Simulation summary

We ran transition-state theory on r²SCAN+rVV10 (no better than guessing on published processes) on the initial uptake of Mo(CO)6 after the inhibitor aniline (100 Pa; a full layer wherever it stays) on bare molybdenum(110) versus amorphous SiO2, OH coverage 4.1 nm⁻² (partial pressure of the precursor: 10 Pa) (remark: this method missed its lab check on sticking probabilities; first steps on ideal surfaces, not a film's selectivity; one patch of a glass that a learned potential made; the slab has a lower form; this approach missed its lab check on selectivity; uptake on Mo(110) may be too low) and found that its log10 of the uptake rate on Mo(110) over that on SiO2 (150 °C) is -6.8, its log10 of the uptake rate on Mo(110) over that on SiO2 (250 °C) is -6.1 and its log10 of the uptake rate on Mo(110) over that on SiO2 (350 °C) is -5.7.